First-principles data

Na2CoTiF8 (Cmmm) by DFT-HSE06 => calculated E_gap 3.33 eV
Ga2Te2Se (Cc) by r²SCAN+rVV10 => elastic constant C44 17.6 GPa, elastic constant C55 15.5 GPa, elastic constant C66 20.6 GPa, elastic constant C15 -2.2 GPa, elastic constant C25 0.2 GPa, elastic constant C35 -3.7 GPa
Ba4LaS5 (I4/m) by r²SCAN+rVV10 (remark: metallic, and in good metals electrons carry most of the heat) => K/G 1.79, longitudinal wave velocity 4.49 km/s, shear-wave speed c_s 2.54 km/s, Debye sound velocity v_D 2.82 km/s, Debye temperature 268 K, minimum lattice contribution to the thermal conductivity 0.54 W/m·K
LaTi4Se8 (R-3m) by DFT-HSE06 => calculated E_gap 0.65 eV